Computed values

Crystal  Case  Functional  Remark  Transition level above valence band of amorphous Al2O3 (0/-2) [eV]
near-interfacial O_i defect in an a-Al₂O₃/a-SiO₂ stack  distance to interface 1 = 4.7 Å, in a-Al₂O₃, local coordination 2 Al + 1 O at q = +1, 3 Al at q = -2  TASK  one site in one model; the glass itself may hold the carrier; includes a wider rearrangement of the stack; the defect moves or rebonds away from this site; not converged with the cell's size; its depth differs with its charge; the same calculation in HSE06 missed its lab check  0.94